Calculated properties

| crystal | symmetry | system | theory | remark | result | experimental value |
|---|---|---|---|---|---|---|
| KH2N | P21/m | neutral H vacancy, 32-atom cell, from the pure elements | DFT (r2SCAN) | - | defect formation enthalpy ΔH_f 2.2 eV | - |
| tetragonal LaPbSn2 | P4/mmm | - | DFT (PBE) | - | polycrystalline transverse sound velocity 1.699 km/s; Debye temperature from elastic constants 184.0 K | - |
| monoclinic HfSe2SnTe2 | Pm | neutral vacant Se site (next to 1 Hf and 2 Sn), 24-atom supercell, elemental reference states | SevenNet-0 (machine-learned potential) | doubtful: it includes the strain energy of another functional's geometry | defect formation enthalpy ΔH_f 1.3 eV | - |
| K6Si2O7 | P21/c | neutral K vacancy (site 2 of 3), 30-atom cell, from the pure elements | DFT (LDA) | doubtful: it includes the strain energy of another functional's geometry | defect formation enthalpy ΔH_f 3.7 eV | - |
| monoclinic Mo5Ti | P2/m | (100) slab, thickness t = 11.0 Å | WC | - | computed bandgap 0.0 eV | - |
| trigonal PtSeTe | P3m1 | (11-20) slab, thickness t = 5.9 Å | DFT (PBEsol) | - | surface energy σ 0.9 J m⁻² | - |
| hexagonal Mg2PtSi | P63/mmc | - | DFT (PBEsol) | - | electronic DOS in a window of about ±0.4 eV centered on the Fermi energy 0.213 states/eV per atom | - |
| orthorhombic Hf3N4Ti | Pmm2 | neutral vacant Hf site (site 1 of 3), 32-atom supercell | DFT (LDA) | - | electronic DOS in a window of about ±0.4 eV centered on the Fermi energy 0.296 states/eV per atom | - |
| trigonal LiNbO3 | - | Cd-for-Li substitution, 25% Cd doping | PW91 | - | computed largest eigenvalue gap in the neighborhood of the Fermi level 2.695 eV; computed ε(lowest unoccupied) − ε(highest occupied) 0.000 eV | undoped LiNbO3 (R3c): band gap = 4.0 eV (approximate) |
| CaSi2 | - | (11-20) film, about 10 Å thick, with La for the outermost Ca | DFT (PBE) | - | electronic DOS in a window of about ±0.2 eV centered on the Fermi energy 0.347 states/eV per atom | - |
| orthorhombic MoO3S6W2 | Cmmm | - | DFT (PBEsol) | doubtful: the cell and its end members may not have kept one structure | mixing energy relative to W2MoO9 and W2MoS9 in the Cmmm structure -0.578 meV/atom | - |
| monoclinic Cd3HgMgSe5 | Cm | - | PET-OMat-S (machine-learned potential) | - | ΔH_f -0.7 eV/atom | - |
| MgZnO2 | - | (010) film, about 11 Å thick ({10-10} on the underlying hexagonal axes) | DFT (PBEsol) | - | VBM depth below vacuum 5.2 eV | - |
| cubic GeMn3 | Pm-3m | Si-for-Ge substitution, 25% Si doping | DFT (PBE) | - | electronic DOS in a window of about ±0.4 eV centered on the Fermi energy 1.047 states/eV per atom; spin polarization near E_F 50.50 %; total magnetic moment per cell 19.85 Bohr magnetons; maximum site-projected spin moment 1.638 Bohr magnetons | - |
| monoclinic CoFeO4 | P2/m | - | PBE+D3(BJ) | - | avg. interlayer spacing 4.525 Å | - |
| Nb3Mo4 | C2/m | (001) surface, 14.2 Å film | DFT (PBE) | - | E_vac − E_F 3.6 eV | - |